formula & symmetry & case & theory & computed band-gap energy [eV] \\
\hline
Co2PtNi & I4/mmm & -3% biaxial strain in the (100) plane, other dimensions held & HISS & 0.00 \\
tricopper silicide & No. 221 & - & HSE & 0.00 \\
molybdenum dioxydifluoride & No. 26 & - & HSE & 4.04 \\
Sr2Ir2AlSi & No. 99 & (001) plane strained biaxially by -1.5% & HSE & 0.00 \\
YTiNO2 & No. 24 & - & PBEsol+DMFT & 2.31 \\
NbVW & No. 164 & strained +3.6% in shear between [0001] and [1-100] & BEEF-vdW & 0.00 \\
HfCu3 & Pm-3m & - & HSE & 0.00 \\
Nb2TiSnS8 & No. 2 & uniaxial strain ε = +3% along [001] & r2SCAN+D3(BJ) & 0.00 \\